DFT results

## C1 O36 Si12 Sr12 [P1], spin-unpolarized
r2SCAN results
ΔE_f: -3.1 eV per atom